NbSi2 [P6222], Pt on Si's site by r2SCAN → point-defect relaxation volume from a 243-site supercell calculation 5.8 Å^3, d_min(defect–Si) 2.53 Å, QTAIM charge of the Pt defect atom -1.32 e
diamond-cubic Ge [Fd-3m], interstitial He, in the lowest form on its migration path by PBEsol (remark: the same calculation in r2SCAN missed its lab check) → defect relaxation volume for q = 0 4.4 Å^3
3C-SiC [F-43m], Ru on Si's site, in its lowest form at each charge by r2SCAN (remark: not checked against measurements) → relaxation volume for q = +1, EF at the VBM 4.6 Å^3, Ω_rel for q = +1 with EF at the conduction-band minimum 4.2 Å^3, lowest (most negative or least positive) strain derivative of the formation energy among defect orientations, (001) biaxial tension, charge state +1, Fermi level at the valence band maximum -98 meV/%, maximum dE_f/dε over defect orientations for biaxial tensile strain in the (001) plane, q = +1, EF at the VBM -71 meV/%, lowest slope of formation energy vs. tensile strain among defect orientations, uniaxial stress along [110], charge +1, Fermi level at the valence band maximum -52 meV/%, max ∂E_form/∂ε for [110] uniaxial stress, tension positive, maximum taken over orientations, charge state q = +1, εF = VBM -38 meV/%
wurtzite AlN [P63mc], Co on Al's site, in its lowest form at each charge by HSE06 (remark: not checked against measurements) → defect relaxation volume for q = 0 1.9 Å^3, strain derivative of the formation energy in charge state 0 under tensile biaxial strain in the (001) plane -38 meV/%, minimum ∂E_form/∂ε over orientations, uniaxial tension along [100] with lateral relaxation, charge state 0 -17 meV/%, dE_f/dε for uniaxial stress ∥ [100] (ε > 0 in tension, q = 0, max. over orientations) -6 meV/%
Ni₂Si [Pnma, No. 62], Al substitutional on Si by r2SCAN → point-defect relaxation volume from a 192-site supercell calculation 1.6 Å^3, d_min(defect–Ni) 2.36 Å, QTAIM charge of the Al defect atom 2.06 e
diamond cubic Si [Fd-3m], vacancy of Si next to interstitial H, in its lowest form at each charge by DD-r²SCAN → defect relaxation volume for q = 0 -8.4 Å^3, biaxial strain coefficient of the defect formation energy ((001) plane, tensile positive), lowest value over all orientations, charge state 0 7 meV/%, largest (most positive or least negative) strain derivative of the formation energy among defect orientations, (001) biaxial tension, q = 0 184 meV/%, minimum ∂E_form/∂ε over orientations, uniaxial tension along [110] with lateral relaxation, charge state 0 -15 meV/%, dE_f/dε for uniaxial stress ∥ [110] (ε > 0 in tension, q = 0, max. over orientations) 182 meV/%
zinc-blende GaAs [F-43m, No. 216], Sn in an interstitial position, in the lowest-energy configuration along its migration path by HSE06 (remark: a rival form or path lies close; the same calculation in r2SCAN missed its lab check) → relaxation volume for q = +2, EF at the VBM 33.8 Å^3, Ω_rel for q = +2 with EF at the conduction-band minimum 71.3 Å^3
InGaZnO₄ [P2/m, No. 10], O–H defect pair (Oᵢ–Hᵢ), ordered cation arrangement, most stable geometry at each charge q by r2SCAN (remark: not checked against measurements) → relaxation volume for q = -1, EF at the VBM 12.4 Å^3, Ω_rel for q = -1 with EF at the conduction-band minimum 9.3 Å^3, strain derivative of the defect formation energy, dE_f/dε, for biaxial tension in the (001) plane, q = -1, EF at the VBM -252 meV/%, formation energy change per unit tensile strain under [100] uniaxial stress, q = -1, EF at the valence band maximum -64 meV/%
monoclinic Ga₂O₃, Pd in an interstitial position, in the lowest-energy configuration along its migration path by r2SCAN (remark: not checked against measurements) → defect relaxation volume for q = 0 17.4 Å^3
rock-salt MgO, Os substitutional on Mg, most favourable atomic arrangement for each defect charge by DD-r²SCAN (remark: not checked against measurements) → relaxation volume for q = +1, EF at the VBM 2.6 Å^3, Ω_rel for q = +1 with EF at the conduction-band minimum 13.0 Å^3
β-Si₃N₄, Au in an interstitial position, in the lowest-energy configuration along its migration path by HSE06 (remark: not checked against measurements) → relaxation volume for q = -1, EF at the VBM 5.1 Å^3, Ω_rel for q = -1 with EF at the conduction-band minimum 2.9 Å^3
α-Al₂O₃ [R-3c, No. 167], Cu substitutional on Al, most favourable atomic arrangement for each defect charge by r2SCAN (remark: not checked against measurements) → relaxation volume for q = -1, EF at the VBM 5.1 Å^3, Ω_rel for q = -1 with EF at the conduction-band minimum -2.9 Å^3
CoSi [P2₁3, No. 198], In substitutional on Co by r2SCAN → point-defect relaxation volume from a 216-site supercell calculation 14.2 Å^3, d_min(defect–Si) 2.53 Å, distance of the In defect atom from the centre of its site 0.07 Å, QTAIM charge of the In defect atom 0.47 e
monoclinic HfO₂, Zr substitutional on Hf, most favourable atomic arrangement for each defect charge by r2SCAN (remark: not checked against measurements) → defect relaxation volume for q = 0 0.8 Å^3, strain derivative of the formation energy in charge state 0 under tensile biaxial strain in the (001) plane -15 meV/%, strain derivative of the defect formation energy under uniaxial tension along [100], charge state 0 -4 meV/%
zinc-blende SiGe [F-43m, No. 216], Pd in an interstitial position, ordered alloy, at the energy minimum of the migration path by PBEsol (remark: not checked against measurements) → defect relaxation volume for q = 0 9.8 Å^3
WC [P-6m2, No. 187], bound O–vacancy pair, with the vacancy on the C site,, O with 6 W and 8 C neighbors by r2SCAN (remark: rough, from a coarse k-mesh) → defect relaxation volume 0.0 Å^3